At the r2SCAN meta-GGA level, Sc2MgAg2Au2In in P-4m2 (remark: metallic, and in good metals electrons carry most of the heat) shows a B/G of 3.06, a speed of longitudinal sound waves of 3.93 km/s, a S-wave velocity VS of 1.88 km/s, an average sound velocity of 2.11 km/s, a Debye temperature θD of 236 K and an amorphous limit of the lattice thermal conductivity of 0.61 W m⁻¹ K⁻¹. At the r2SCAN meta-GGA level, Zr4CoGe3 in Pm (remark: metallic, and in good metals electrons carry most of the heat) shows a B/G of 1.82, a speed of longitudinal sound waves of 5.65 km/s, a S-wave velocity VS of 3.18 km/s, an average sound velocity of 3.54 km/s, a Debye temperature θD of 399 K and an amorphous limit of the lattice thermal conductivity of 0.96 W m⁻¹ K⁻¹. At the r2SCAN+rVV10 level, Be2(BO3)(OH)·H2O in P1 shows a B/G of 1.60, a speed of longitudinal sound waves of 8.43 km/s, a S-wave velocity VS of 4.92 km/s, an average sound velocity of 5.46 km/s, a Debye temperature θD of 811 K and an amorphous limit of the lattice thermal conductivity of 2.5 W m⁻¹ K⁻¹. According to r2SCAN meta-GGA, CaY2Co in C2/m (remark: metallic, and in good metals electrons carry most of the heat) has a B/G of 1.84, a speed of longitudinal sound waves of 3.86 km/s, a S-wave velocity VS of 2.17 km/s, an average sound velocity of 2.41 km/s, a Debye temperature θD of 233 K and an amorphous limit of the lattice thermal conductivity of 0.48 W m⁻¹ K⁻¹. At the r2SCAN meta-GGA level, Sc5Rh4Au in P4/mmm (remark: metallic, and in good metals electrons carry most of the heat) shows a B/G of 2.52, a speed of longitudinal sound waves of 5.17 km/s, a S-wave velocity VS of 2.64 km/s, an average sound velocity of 2.95 km/s, a Debye temperature θD of 341 K and an amorphous limit of the lattice thermal conductivity of 0.87 W m⁻¹ K⁻¹. Experimentally, NbS2 (phase not stated) has a Debye temperature of 265 K. According to r2SCAN+rVV10, niobium disulfide in R3m (remark: metallic, and in good metals electrons carry most of the heat) has a B/G of 1.78, a speed of longitudinal sound waves of 4.41 km/s, a S-wave velocity VS of 2.50 km/s, an average sound velocity of 2.78 km/s, a Debye temperature θD of 307 K and an amorphous limit of the lattice thermal conductivity of 0.72 W m⁻¹ K⁻¹. At the r2SCAN+U+rVV10 level, Cs4FeSbCl12 in P4/mmm shows a B/G of 1.78, a speed of longitudinal sound waves of 2.70 km/s, a S-wave velocity VS of 1.53 km/s, an average sound velocity of 1.70 km/s, a Debye temperature θD of 164 K and an amorphous limit of the lattice thermal conductivity of 0.33 W m⁻¹ K⁻¹. At the r2SCAN meta-GGA level, La2NiGa in P2_1/m (remark: metallic, and in good metals electrons carry most of the heat) shows a B/G of 3.30, a speed of longitudinal sound waves of 3.45 km/s, a S-wave velocity VS of 1.60 km/s, an average sound velocity of 1.81 km/s, a Debye temperature θD of 184 K and an amorphous limit of the lattice thermal conductivity of 0.43 W m⁻¹ K⁻¹. According to r2SCAN meta-GGA, ZrNiIrAl in F-43m has a B/G of 2.88, a speed of longitudinal sound waves of 5.27 km/s, a S-wave velocity VS of 2.57 km/s, an average sound velocity of 2.89 km/s, a Debye temperature θD of 347 K and an amorphous limit of the lattice thermal conductivity of 0.95 W m⁻¹ K⁻¹. According to r2SCAN meta-GGA, Hf3IrZn2 in P-3m1 (remark: metallic, and in good metals electrons carry most of the heat) has a B/G of 4.68, a speed of longitudinal sound waves of 3.81 km/s, a S-wave velocity VS of 1.55 km/s, an average sound velocity of 1.76 km/s, a Debye temperature θD of 201 K and an amorphous limit of the lattice thermal conductivity of 0.57 W m⁻¹ K⁻¹. According to r2SCAN meta-GGA, Fe2ZrGa in Pmma (remark: metallic, and in good metals electrons carry most of the heat) has a B/G of 2.14, a speed of longitudinal sound waves of 5.28 km/s, a S-wave velocity VS of 2.84 km/s, an average sound velocity of 3.17 km/s, a Debye temperature θD of 380 K and an amorphous limit of the lattice thermal conductivity of 0.99 W m⁻¹ K⁻¹. At the r2SCAN+rVV10 level, platinum disulfide in R-3m shows a B/G of 1.71, a speed of longitudinal sound waves of 3.42 km/s, a S-wave velocity VS of 1.96 km/s, an average sound velocity of 2.18 km/s, a Debye temperature θD of 242 K and an amorphous limit of the lattice thermal conductivity of 0.57 W m⁻¹ K⁻¹. At the r2SCAN meta-GGA level, La2Cr2C3 in C2/m (remark: metallic, and in good metals electrons carry most of the heat) shows a B/G of 2.35, a speed of longitudinal sound waves of 5.44 km/s, a S-wave velocity VS of 2.83 km/s, an average sound velocity of 3.17 km/s, a Debye temperature θD of 381 K and an amorphous limit of the lattice thermal conductivity of 1.0 W m⁻¹ K⁻¹. At the r2SCAN+U level, ScCrTeO6 in P-31c shows a B/G of 1.85, a speed of longitudinal sound waves of 7.63 km/s, a S-wave velocity VS of 4.28 km/s, an average sound velocity of 4.76 km/s, a Debye temperature θD of 634 K and an amorphous limit of the lattice thermal conductivity of 1.8 W m⁻¹ K⁻¹. At the r2SCAN meta-GGA level, NaBa3TaO6 in R-3c shows a B/G of 2.14, a speed of longitudinal sound waves of 4.83 km/s, a S-wave velocity VS of 2.59 km/s, an average sound velocity of 2.90 km/s, a Debye temperature θD of 338 K and an amorphous limit of the lattice thermal conductivity of 0.86 W m⁻¹ K⁻¹. According to r2SCAN meta-GGA, Hf3AuN in Cmcm (remark: metallic, and in good metals electrons carry most of the heat) has a B/G of 1.97, a speed of longitudinal sound waves of 4.58 km/s, a S-wave velocity VS of 2.52 km/s, an average sound velocity of 2.80 km/s, a Debye temperature θD of 326 K and an amorphous limit of the lattice thermal conductivity of 0.81 W m⁻¹ K⁻¹. At the r2SCAN meta-GGA level, Nb3Co2Si in Fd-3m (remark: metallic, and in good metals electrons carry most of the heat) shows a B/G of 3.31, a speed of longitudinal sound waves of 5.91 km/s, a S-wave velocity VS of 2.74 km/s, an average sound velocity of 3.09 km/s, a Debye temperature θD of 378 K and an amorphous limit of the lattice thermal conductivity of 1.1 W m⁻¹ K⁻¹. According to r2SCAN meta-GGA, Hf3Zn3C in Fd-3m (remark: metallic, and in good metals electrons carry most of the heat) has a B/G of 1.54, a speed of longitudinal sound waves of 4.88 km/s, a S-wave velocity VS of 2.87 km/s, an average sound velocity of 3.19 km/s, a Debye temperature θD of 380 K and an amorphous limit of the lattice thermal conductivity of 0.95 W m⁻¹ K⁻¹. At the r2SCAN meta-GGA level, VMnRuGa in F-43m (remark: metallic, and in good metals electrons carry most of the heat) shows a B/G of 2.16, a speed of longitudinal sound waves of 5.57 km/s, a S-wave velocity VS of 2.98 km/s, an average sound velocity of 3.33 km/s, a Debye temperature θD of 418 K and an amorphous limit of the lattice thermal conductivity of 1.1 W m⁻¹ K⁻¹. At the r2SCAN+U level, AlTiO3 in P1 shows a B/G of 2.04, a speed of longitudinal sound waves of 9.40 km/s, a S-wave velocity VS of 5.12 km/s, an average sound velocity of 5.71 km/s, a Debye temperature θD of 799 K and an amorphous limit of the lattice thermal conductivity of 2.4 W m⁻¹ K⁻¹. According to r2SCAN+rVV10, Rb2PbCl6 in Fm-3m has a B/G of 1.95, a speed of longitudinal sound waves of 2.83 km/s, a S-wave velocity VS of 1.56 km/s, an average sound velocity of 1.74 km/s, a Debye temperature θD of 169 K and an amorphous limit of the lattice thermal conductivity of 0.35 W m⁻¹ K⁻¹. According to r2SCAN+U, FeAl2(PO4)3 in P1 has a B/G of 0.46, a speed of longitudinal sound waves of 4.22 km/s, a S-wave velocity VS of 3.15 km/s, an average sound velocity of 3.39 km/s, a Debye temperature θD of 409 K and an amorphous limit of the lattice thermal conductivity of 0.96 W m⁻¹ K⁻¹. At the r2SCAN+U level, Ag6MnF12 in R-3 (remark: metallic, and in good metals electrons carry most of the heat) shows a B/G of 6.44, a speed of longitudinal sound waves of 3.69 km/s, a S-wave velocity VS of 1.32 km/s, an average sound velocity of 1.50 km/s, a Debye temperature θD of 183 K and an amorphous limit of the lattice thermal conductivity of 0.59 W m⁻¹ K⁻¹. According to r2SCAN meta-GGA, potassium europium double molybdate in P-1 has a B/G of 1.86, a speed of longitudinal sound waves of 4.28 km/s, a S-wave velocity VS of 2.39 km/s, an average sound velocity of 2.66 km/s, a Debye temperature θD of 325 K and an amorphous limit of the lattice thermal conductivity of 0.85 W m⁻¹ K⁻¹. According to r2SCAN meta-GGA, TbAg2In in Fm-3m (remark: metallic, and in good metals electrons carry most of the heat) has a B/G of 3.10, a speed of longitudinal sound waves of 3.58 km/s, a S-wave velocity VS of 1.70 km/s, an average sound velocity of 1.91 km/s, a Debye temperature θD of 206 K and an amorphous limit of the lattice thermal conductivity of 0.51 W m⁻¹ K⁻¹. According to r2SCAN+U, Zn3Mn2O7 in Cmc21 has a B/G of 2.20, a speed of longitudinal sound waves of 7.38 km/s, a S-wave velocity VS of 3.92 km/s, an average sound velocity of 4.38 km/s, a Debye temperature θD of 615 K and an amorphous limit of the lattice thermal conductivity of 1.9 W m⁻¹ K⁻¹. According to r2SCAN meta-GGA, BaMg10Al2 in Fmmm (remark: metallic, and in good metals electrons carry most of the heat) has a B/G of 1.38, a speed of longitudinal sound waves of 5.78 km/s, a S-wave velocity VS of 3.51 km/s, an average sound velocity of 3.88 km/s, a Debye temperature θD of 401 K and an amorphous limit of the lattice thermal conductivity of 0.86 W m⁻¹ K⁻¹. According to r2SCAN meta-GGA, AgSiF6 in P-1 has a B/G of 1.77, a speed of longitudinal sound waves of 3.73 km/s, a S-wave velocity VS of 2.12 km/s, an average sound velocity of 2.35 km/s, a Debye temperature θD of 306 K and an amorphous limit of the lattice thermal conductivity of 0.84 W m⁻¹ K⁻¹. At the r2SCAN+rVV10 level, Y6BiAs2Te3 in C2/m (remark: metallic, and in good metals electrons carry most of the heat) shows a B/G of 1.61, a speed of longitudinal sound waves of 4.47 km/s, a S-wave velocity VS of 2.60 km/s, an average sound velocity of 2.89 km/s, a Debye temperature θD of 284 K and an amorphous limit of the lattice thermal conductivity of 0.59 W m⁻¹ K⁻¹. At the r2SCAN meta-GGA level, La10Sn3Bi3 in P-62m (remark: metallic, and in good metals electrons carry most of the heat) shows a B/G of 1.76, a speed of longitudinal sound waves of 3.48 km/s, a S-wave velocity VS of 1.98 km/s, an average sound velocity of 2.20 km/s, a Debye temperature θD of 200 K and an amorphous limit of the lattice thermal conductivity of 0.39 W m⁻¹ K⁻¹. According to r2SCAN+rVV10, α-cesium tetraiodocadmate has a B/G of 2.55, a speed of longitudinal sound waves of 1.89 km/s, a S-wave velocity VS of 0.96 km/s, an average sound velocity of 1.08 km/s, a Debye temperature θD of 89 K and an amorphous limit of the lattice thermal conductivity of 0.16 W m⁻¹ K⁻¹. According to r2SCAN meta-GGA, AgPbSeF in P4/nmm has a B/G of 2.78, a speed of longitudinal sound waves of 3.32 km/s, a S-wave velocity VS of 1.64 km/s, an average sound velocity of 1.84 km/s, a Debye temperature θD of 201 K and an amorphous limit of the lattice thermal conductivity of 0.49 W m⁻¹ K⁻¹.